Computed values

| formula | functional | remark | migration barrier of the pair of substitutional Al and a vacancy on Ir sites (along [310]) [eV] | migration barrier of the pair of substitutional Al and a vacancy on Ir sites (along [-130]) [eV] | migration barrier of the Al interstitial or interstitialcy (along [310]) [eV] | migration barrier of the Al interstitial or interstitialcy (along [-130]) [eV] |
|---|---|---|---|---|---|---|
| Al transport along the Σ5 (001) twist grain boundary in fcc Ir | DFT-PBEsol | the same calculation in r2SCAN missed its lab check | 1.15 | 1.17 | 1.29 | 1.26 |